Computed values

r2SCAN+rVV10 gives O on Se's site in free-standing monolayer WSe2 (2H) under 2% biaxial tension (remark: a lower bound, as the guest's own compounds aren't counted; not checked against measurements) an energy of formation when neutral, tungsten-rich, taking oxygen from O₂ gas of -2.22 eV and an energy of formation when neutral, selenium-rich, taking oxygen from O₂ gas of -1.43 eV.
r2SCAN+rVV10 predicts that an adatom of S on free-standing monolayer 2H-WS2 (remark: not checked against measurements) has an E_f^0 referenced to α-sulfur of 1.20 eV, a zero-charge formation energy in W-rich growth conditions of 2.48 eV and a zero-charge formation energy in S-rich growth conditions of 1.20 eV.